Simulation summary

1. polar orthorhombic ZrO2 (space group 29) with cation-site La at 12.5% and compensating O vacancies on 3.12% of the O sublattice, coherently strained (001) film, 0% biaxial, disorder represented by one Zr28La4O62 quasirandom cell, single ferroelectric domain, 1-axis long, 3-axis parallel to the fluorite-referenced polarization: r2SCAN (remark: not checked against measurements; the polar phase is strongly distorted) piezoelectric charge constant d33,f of a clamped film, perpendicular to the film plane -1.03 pm/V
2. polar orthorhombic Hf0.5Zr0.5O2 (space group 29) with cation-site Sc at 6.25% and compensating O vacancies on 1.56% of the O sublattice, coherently strained (111) film, +3% biaxial, disorder represented by one Hf15Zr15Sc2O63 quasirandom cell, single ferroelectric domain, 1-axis long, 3-axis parallel to the fluorite-referenced polarization: LDA (remark: not checked against measurements) piezoelectric charge constant d33,f of a clamped film, perpendicular to the film plane 3.80 pm/V
3. polar orthorhombic Hf0.5Zr0.5O2 (space group 29) with cation-site Ba at 3.12% and compensating O vacancies on 1.56% of the O sublattice, coherently strained (001) film, -2% biaxial, disorder represented by one Zr16Hf15BaO63 quasirandom cell, single ferroelectric domain, 1-axis long, 3-axis parallel to the fluorite-referenced polarization: r²SCAN+rVV10 (remark: not checked against measurements; functionals disagree widely) piezoelectric charge constant d33,f of a clamped film, perpendicular to the film plane -2.55 pm/V
4. lanthanum-doped wurtzite Al0.75Sc0.25N (16.7% of cation sites), (0001) film, -2% biaxial strain, one Al28Sc12La8N48 SQS, single-domain: PBEsol (remark: the same calculation in r2SCAN+rVV10 missed its lab check) piezoelectric charge constant d33,f of a clamped film, perpendicular to the film plane 6.73 pm/V
5. polar orthorhombic (Pca21) ZrO2 with Ce on 6.25% of the cation sites, (001) film at -1% biaxial strain, one quasi-random Zr30Ce2O64 cell, single domain, axis 1 the long one and 3 along the polarization as counted from fluorite: LDA (remark: not checked against measurements) piezoelectric charge constant d33,f of a clamped film, perpendicular to the film plane -4.20 pm/V
6. boron-doped wurtzite Al0.67Sc0.33N (16.7% of cation sites), (0001) film, -3% biaxial strain, one Al24Sc16B8N48 SQS, single-domain: PBEsol (remark: the same calculation in r2SCAN+rVV10 missed its lab check) piezoelectric charge constant d33,f of a clamped film, perpendicular to the film plane 6.05 pm/V
7. wz-GaN:Zn,Si with 16.7% Zn and 16.7% Si as percentages of all cation sites, (0001) film, -2% biaxial strain, one Ga32Zn8Si8N48 SQS, single-domain: PBEsol (remark: the same calculation in r2SCAN+rVV10 missed its lab check) piezoelectric charge constant d33,f of a clamped film, perpendicular to the film plane 1.20 pm/V
8. polar orthorhombic (Pca21) HfO2 with Ca on 6.25% of the cation sites and compensating vacancies on 3.12% of the O sites, (001) film at +2% biaxial strain, one quasi-random Hf30Ca2O62 cell, single domain, axis 1 the long one and 3 along the polarization as counted from fluorite: r2SCAN (remark: not checked against measurements) piezoelectric charge constant d33,f of a clamped film, perpendicular to the film plane -5.41 pm/V
9. scandium-doped wurtzite GaN (33.3% of cation sites), (0001) film, -3% biaxial strain, one Ga32Sc16N48 SQS, single-domain: LDA (remark: the same calculation in r2SCAN+rVV10 missed its lab check) piezoelectric charge constant d33,f of a clamped film, perpendicular to the film plane 2.68 pm/V
10. polar orthorhombic ZrO2 (space group 29) with cation-site La at 6.25% and compensating O vacancies on 1.56% of the O sublattice, coherently strained (001) film, -3% biaxial, disorder represented by one Zr30La2O63 quasirandom cell, single ferroelectric domain, 1-axis long, 3-axis parallel to the fluorite-referenced polarization: r²SCAN+rVV10 (remark: not checked against measurements; functionals disagree widely) piezoelectric charge constant d33,f of a clamped film, perpendicular to the film plane -1.44 pm/V
11. wz-GaN:Mg,Si with 16.7% Mg and 16.7% Si as percentages of all cation sites, (0001) film, +2% biaxial strain, one Ga32Mg8Si8N48 SQS, single-domain: LDA (remark: the same calculation in r2SCAN+rVV10 missed its lab check) piezoelectric charge constant d33,f of a clamped film, perpendicular to the film plane 4.01 pm/V
12. wz-AlN:Zn,Si with 8.33% Zn and 8.33% Si as percentages of all cation sites, (0001) film, +3% biaxial strain, one Al40Zn4Si4N48 SQS, single-domain: r²SCAN+rVV10 (remark: this method missed its lab check) piezoelectric charge constant d33,f of a clamped film, perpendicular to the film plane 6.88 pm/V
13. wurtzite Al0.75Sc0.25N with Y on 16.7% of the cation sites, (0001) film at 0% biaxial strain, one quasi-random Al28Sc12Y8N48 cell, single domain: PBEsol (remark: the same calculation in r2SCAN+rVV10 missed its lab check) piezoelectric charge constant d33,f of a clamped film, perpendicular to the film plane 15.88 pm/V
14. wurtzite AlN with La on 8.33% of the cation sites, (0001) film at 0% biaxial strain, one quasi-random Al44La4N48 cell, single domain: LDA (remark: the same calculation in r2SCAN+rVV10 missed its lab check) piezoelectric charge constant d33,f of a clamped film, perpendicular to the film plane 5.15 pm/V
15. HfO2 in the polar orthorhombic Pca2_1 structure with Al replacing 6.25% and Y replacing 6.25% of the cations, charge-balanced by vacancies on 3.12% of the O sites, at zero stress, single quasirandom Hf28Al2Y2O62 supercell without domain walls, tensor axes: 1 long axis, 3 along P (P = 0 in fluorite): r²SCAN+rVV10 (remark: not checked against measurements; the polar phase is strongly distorted) substrate-clamped piezoelectric response d33,f along c -2.63 pm/V
16. polar orthorhombic HfO2 (space group 29) with cation-site Al at 12.5% and compensating O vacancies on 3.12% of the O sublattice, coherently strained (001) film, 0% biaxial, disorder represented by one Hf28Al4O62 quasirandom cell, single ferroelectric domain, 1-axis long, 3-axis parallel to the fluorite-referenced polarization: PBEsol (remark: not checked against measurements; a more distorted form of the stress-free polar phase is lower) piezoelectric charge constant d33,f of a clamped film, perpendicular to the film plane -7.05 pm/V
17. lutetium-doped wurtzite GaN (16.7% of cation sites), (0001) film, +3% biaxial strain, one Ga40Lu8N48 SQS, single-domain: r2SCAN (remark: the same calculation in r2SCAN+rVV10 missed its lab check) piezoelectric charge constant d33,f of a clamped film, perpendicular to the film plane 7.51 pm/V
18. gadolinium-doped wurtzite AlN (8.33% of cation sites), (0001) film, -3% biaxial strain, one Al44Gd4N48 SQS, single-domain: r²SCAN+rVV10 (remark: this method missed its lab check) piezoelectric charge constant d33,f of a clamped film, perpendicular to the film plane 2.58 pm/V
19. yttrium-doped wurtzite Al0.67Sc0.33N (16.7% of cation sites), (0001) film, -3% biaxial strain, one Al24Sc16Y8N48 SQS, single-domain: r²SCAN+rVV10 (remark: this method missed its lab check) piezoelectric charge constant d33,f of a clamped film, perpendicular to the film plane 9.30 pm/V
20. yttrium-doped wurtzite AlN (16.7% of cation sites), (0001) film, 0% biaxial strain, one Al40Y8N48 SQS, single-domain: r²SCAN+rVV10 (remark: this method missed its lab check) piezoelectric charge constant d33,f of a clamped film, perpendicular to the film plane 6.15 pm/V
21. Al-substituted polar orthorhombic Hf0.5Zr0.5O2 with Al on 6.25% of cation sites, having compensating vacancies on 1.56% and uncompensated vacancies on 3.12% of its O sites, at zero stress, single quasirandom Hf15Zr15Al2O61 supercell without domain walls, tensor axes: 1 long axis, 3 along P (P = 0 in fluorite): r2SCAN (remark: not checked against measurements) substrate-clamped piezoelectric response d33,f along c -4.53 pm/V
22. scandium-doped wurtzite GaN (41.7% of cation sites), (0001) film, +2% biaxial strain, one Ga28Sc20N48 SQS, single-domain: LDA (remark: the same calculation in r2SCAN+rVV10 missed its lab check) piezoelectric charge constant d33,f of a clamped film, perpendicular to the film plane 21.36 pm/V
23. polar orthorhombic (Pca21) Hf0.5Zr0.5O2 with Sc on 12.5% of the cation sites and compensating vacancies on 3.12% of the O sites, (001) film at +2% biaxial strain, one quasi-random Hf14Zr14Sc4O62 cell, single domain, axis 1 the long one and 3 along the polarization as counted from fluorite: r2SCAN (remark: not checked against measurements; the polar phase is strongly distorted) piezoelectric charge constant d33,f of a clamped film, perpendicular to the film plane -4.81 pm/V
24. polar orthorhombic HfO2 (space group 29) with cation-site Ba at 3.12% and compensating O vacancies on 1.56% of the O sublattice, coherently strained (111) film, +1% biaxial, disorder represented by one Hf31BaO63 quasirandom cell, single ferroelectric domain, 1-axis long, 3-axis parallel to the fluorite-referenced polarization: LDA (remark: not checked against measurements) piezoelectric charge constant d33,f of a clamped film, perpendicular to the film plane -1.46 pm/V